First-principles data

When As1 Bi1 O3 (P21/m, monoclinic) is calculated with r²SCAN, the r2SCAN Eg w/o SOC is 1.93 eV.
We ran r²SCAN on NaClO2 (C2/c) and found that its r2SCAN Eg w/o SOC is 2.95 eV.
When C10H10N2 (P21, monoclinic) is calculated with r²SCAN, the r2SCAN Eg w/o SOC is 3.07 eV.
We ran r²SCAN on Br8 K3 Li3 Mg1 (R-3m, rhombohedral) and found that its r2SCAN Eg w/o SOC is 4.98 eV.
When GaAlSb2 (R3m) is calculated with r²SCAN, the r2SCAN Eg w/o SOC is 0.71 eV.
We ran r²SCAN on Br2 Na1 Tl1 (R-3m, rhombohedral) and found that its r2SCAN Eg w/o SOC is 3.10 eV.
We ran r²SCAN on CaBiGaO5 (C2/c) and found that its r2SCAN Eg w/o SOC is 1.74 eV.
We ran r²SCAN on Cs2 P1 Se5 (P-1, triclinic) and found that its r2SCAN Eg w/o SOC is 1.73 eV.
When O5 Te2 (P21, monoclinic) is calculated with r²SCAN, the r2SCAN Eg w/o SOC is 2.42 eV.
We ran r²SCAN on NaSr2NpO6 (P21/c) and found that its r2SCAN Eg w/o SOC is 1.41 eV.
When Ce1 O5 Se1 (C2/c, monoclinic) is calculated with r²SCAN, the r2SCAN Eg w/o SOC is 2.05 eV.
When I3 O2 Rb7 (Cmmm, orthorhombic) is calculated with r²SCAN, the r2SCAN Eg w/o SOC is 1.22 eV.
When Ag3 O4 P1 (P-43n, cubic) is calculated with r²SCAN, the r2SCAN Eg w/o SOC is 0.59 eV.
When Ac2NHTe (I-4m2) is calculated with r²SCAN, the r2SCAN Eg w/o SOC is 0.95 eV.
When pyrite-type ZnF2 is calculated with r²SCAN, the r2SCAN Eg w/o SOC is 4.31 eV. In the lab, ZnF2 (P42/mnm) shows a band gap of 7.0 eV.
When Cs1 N1 O3 (Pmmn, orthorhombic) is calculated with r²SCAN, the r2SCAN Eg w/o SOC is 3.73 eV.